Calculations on a nanosheet of MoReSe4 (molybdenum rhenium selenide) (+1% uniaxial strain along the shortest lattice vector) with WC yield a work function φ of 4.30 eV.
Calculations on a nanosheet of MoReS4 (molybdenum rhenium sulfide) (+4.5% in-plane biaxial strain) with optB88-vdW yield a work function φ of 4.75 eV.
Calculations on a nanosheet of FeCoPI (+2% in-plane biaxial strain) with r²SCAN (remark: doubtful) yield a work function φ of 3.15 eV.
Calculations on a nanosheet of HfZrTaS6 (hafnium zirconium tantalum sulfide) with AM05 (remark: doubtful) yield a work function φ of 5.32 eV.
Calculations on a sheet of Nb2S3Te (+1.6% uniaxial strain along a shortest lattice vector) with r2SCAN+rVV10 (remark: doubtful) yield a work function φ of 5.96 eV.
Calculations on a sheet of GeSeTe (+0.5% biaxial strain in its plane) with SOGGA (remark: doubtful) yield a work function φ of 5.01 eV.